| Crystal | Space group | System | Method | Nearest-neighbor Ir-N distance (charge state +2) [Å] | Δr(Ir) from the lattice site, q = +2 [Å] | Nearest-neighbor Ir-N distance (charge state +1) [Å] | Δr(Ir) from the lattice site, q = +1 [Å] | Nearest-neighbor Ir-N distance (charge state 0) [Å] | Δr(Ir) from the lattice site, q = 0 [Å] |
|---|---|---|---|---|---|---|---|---|---|
| ordered Sc0.125Al0.875N | Cm, #8 | Ir substituting for Al (IrAl), ordered-alloy cell, site 2a, N coordination number 4, mean interatomic distance to these N atoms 1.91 Å | hybrid DFT (HSE06) | 1.88 | 0.37 | 1.96 | 0.37 | 2.00 | 0.43 |